formula & symmetry & case & functional & remark & result \\
\hline
triclinic ordered MoVS$_{2.5}$Se$_{1.5}$ & P1, triclinic & In substitutional on Mo (In$_\text{Mo}$) (next to 3 S and 3 Se), 1 in 4 & r2SCAN+D3(BJ) & - & spin polarization P close to the Fermi level -4.79 %; maximum spin magnetic moment on a single atom 0.935 μB \\
tetragonal VMoO$_{5}$ & P4/n, tetragonal & Gd substitutional on Mo (Gd$_\text{Mo}$), 1 in 4 & PBEsol & - & spin polarization P close to the Fermi level -0.89 %; net spin magnetisation per cell 7.038 μB; maximum spin magnetic moment on a single atom 6.815 μB \\
AuCu3 & P63/mmc & Mn substituting for Cu, 1 in 18 & r2SCAN & - & spin polarization P close to the Fermi level -4.02 %; net spin magnetisation per cell 4.224 μB; maximum spin magnetic moment on a single atom 4.131 μB \\
hexagonal Sc$_{4}$ZnN$_{3}$ & P6$_{3}$/mmc, hexagonal & Fe substitutional on Zn (FeZn), 25% Fe & r2SCAN+rVV10 & doubtful: the run may have ended in a false, metastable or unconverged electronic or spin state & spin polarization P close to the Fermi level -4.70 %; net spin magnetisation per cell 1.443 μB \\
TaVPd6 & P4/mmm & - & r2SCAN & doubtful: the average over energy may be far from the value at the Fermi level itself, and can even change the other way & spin polarization P close to the Fermi level 66.50 % \\
cubic SrNiO$_{3}$ & Pm$\bar{3}$m, cubic & - & AM05 & - & spin polarization P close to the Fermi level -36.79 % \\
tetragonal MnCu$_{3}$Al$_{4}$(110) surface & P4/mmm, tetragonal & 4.1 Å film & HISS & doubtful & spin polarization P close to the Fermi level -14.27 % \\
L21 Co$_{2}$FeSi & - & Pt substitutional on Si (PtSi), 1 in 8 & r2SCAN & - & spin polarization P close to the Fermi level 6.76 %; maximum spin magnetic moment on a single atom 3.021 μB \\